Computed values

monoclinic SiC (#12); GFN1-xTB (tight binding); highest zone-centre vibration of the computed cell: 871.8 cm⁻¹
hexagonal FrMgI3 (#194); optB88-vdW; calculated band gap: 3.04 eV